Calculated properties

elemental rhodium [Fm-3m], Ca substitutional (CaRh) by RPBE on r²SCAN geometries (remark: not checked against measurements) => solution energy of Ca relative to bulk Ca 0.56 eV
SiH2Cl2(ads) → SiHCl2(ads) + H(ads) on NbSi2(10-12) (Si termination, I precoverage 5.2 nm⁻²), supercell area of 1.53 nm² by harmonic transition-state theory on rev-vdW-DF2 (remark: this method missed its lab check on clean surfaces' barriers; the layer rearranges into a higher form than its reference, and a lower one may exist; the barrier may be far too high, as the top wasn't joined to the reactant; any barrier to entering the layer is left out; no saddle, as the path falls straight to the products) => log₁₀ of the reaction probability per gas-surface collision at 300 °C, without blocking by the layer -3.4
the gas-phase oxidative addition Co(CH2CHCH2)(CO)2 + CH3CH2I → Co(CH2CHCH2)(C2H5)I(CO)2 by PW6B95-D3(BJ)//ωB97X-D3(BJ) (remark: the same calculation in ωB97M-V missed its lab check on transition metals' reaction enthalpies; the path may end in a higher isomer of the product) => H(products) − H(reactants) at 298 K -39.5 kJ/mol
a 5-atom Pd cluster on TiN(111), with a full layer of O in the places of the next N, lowest form found, unreacted with the surface by RPBE (remark: the same calculation in r2SCAN+rVV10 missed its lab check; an idealized termination) => binding energy per atom relative to isolated adatoms (positive = bound) 0.80 eV, ΔE for detaching one adatom to infinite separation on the surface 0.88 eV, average binding energy per atom of the supported cluster, free-atom reference (positive = bound) 1.65 eV, splitting energy into 3-atom + 2-atom adsorbed clusters 2.50 eV